Computed values

crystal, space group, case, method, remark, result
TiIr1.5Zn1.5, Pm-3m, statistically disordered mixed crystal, r2SCAN, -, V/N 14.3 A^3/atom
alpha-quartz SiO2, P3221, As on Si's site next to P on Si's site, HSE06, -, "binding energy Eb (As(Si)^{•} + P(Si)^{•} → (As(Si)–P(Si))^{••}, energy cost of separating the pair) -1.21 eV"
(100)-oriented C6H15NO8 surface, P21, "top layer H (out of HO), then H, O (out of HO) and H, from the bulk band edges", r2SCAN+rVV10, -, conduction band minimum below the vacuum level 1.57 eV
stannite Cu2HgSnSe4, I-42m, isolated Al solute atom, r2SCAN, it replaces Sn; with a chemical potential of -0.57 eV for the replaced atom, impurity solution energy relative to its pure element -1.88 eV
TiW7, P4/mmm, isolated Cu solute atom, r2SCAN, it replaces W; with a chemical potential of -0.03 eV for the replaced atom, impurity solution energy relative to its pure element 1.74 eV
CeIr2Si2, I4/mmm, "(103) surface, ending in Ir over Si, pattern: 2 of 2 that end so", r2SCAN, -, magnetization integrated within the sphere around each topmost Ce atom 0.97 Bohr magnetons
monoclinic hafnia, P21/c, niobium-on-hafnium substitution neighboring a sulfur-on-oxygen substitution, HSE06, some electrons of Nb_Hf–S_O(-2) may be the host's own; a level of Nb_Hf–S_O may be missing, "binding energy Eb (Nb(Hf)′ + S(O)′ → (Nb(Hf)–S(O))′′, energy cost of separating the pair) 0.64 eV"
diphosphorus pentoxide (P2O5), Fdd2, "sulfur-on-oxygen substitution, site 16b at 0.08 0.31 0.02", HSE06, -, transition level (4+/2+) above Ev 0.81 eV; transition level (4+/2+) below Ec 6.81 eV; double donor level (2+/+) above Ev 1.47 eV; double donor level (2+/+) below Ec 6.15 eV; donor level (+/0) above Ev 1.81 eV; donor level (+/0) below Ec 5.81 eV
SbAs3Se6, P21/m, "(001) surface, ending in Se over AsSe, from the bulk band edges", HSE06, -, conduction band minimum below the vacuum level 4.23 eV
TaI2Cl3, P-1, tungsten-on-tantalum substitution, r2SCAN+rVV10 with HSE06 band edges, -, number of unpaired electrons (q = +1) 0.00; number of unpaired electrons (q = 0) 1; number of unpaired electrons (q = -1) 2
Li8Nb2O9, P-1, interstitial niobium, r2SCAN with HSE06 band edges, -, number of unpaired electrons (q = +5) 0.00; number of unpaired electrons (q = +2) 1; number of unpaired electrons (q = +1) 2; number of unpaired electrons (q = 0) 3
AgMg2InTe4, I-42m, self-trapped electron, r2SCAN+rVV10, no self-trapped carrier was found, self-trapping energy EST 0.00 eV